Computed values

Pd substituting for Ir (site 2 of 5) in Ir5Co3Al8 in Amm2 (10% Pd) was studied in LDA, where its density of states within about 0.4 eV of the Fermi level equals 0.332 states/eV per atom, its spin polarisation near the Fermi level equals 0.65 %, its net spin moment of the cell equals 0.136 μB and its largest spin moment on one atom equals 0.034 μB.
Within PBE, a slab model of the (100) surface of VO2 (vanadium dioxide) (thickness ~11 Å, Se replacing the outermost O atoms) is found to have a density of states within about 0.2 eV of the Fermi level of 0.456 states/eV per atom, a spin polarisation near the Fermi level of 83.27 % and a largest spin moment on one atom of 1.327 μB.
Within rev-vdW-DF2, B substituting for Si (site 4 of 5) in SiGe in Cm (1 in 15) is found to have a calculated gap between filled and empty levels of 0.000 eV.
A neutral vacancy on the Si sublattice (site 1 of 2) in ordered Hf0.5Zr0.5SiO4 in I-4m2 (vs. pure elements, 36 atoms/cell) was studied in SevenNet-0 (machine-learned potential), where its formation energy equals 14.12 eV.
Within MACE-MPA-0 (machine-learned potential), a (110)-oriented surface of half-Heusler TiFeSb (film thickness 10.4 Å) is found to have a surface energy of 1.38 J/m².
A (010)-oriented surface of TiPtNiAl3 in Amm2 (film thickness 5.8 Å) was studied in PBEsol, where its mean distance to the nearest neighbour equals 2.582 Å, its distance between the film's outermost nuclei equals 4.146 Å and its shortest distance between two atoms equals 2.459 Å.
A (100)-oriented surface of GaInAlN3 in C2/m (film thickness 22.5 Å) was studied in LDA, where its ionization energy equals 6.91 eV.
Within PBEsol+D3, the (11-20) surface of MgZnSe2 in R3m (6.1 Å film) is found to have a surface energy of 0.72 J/m².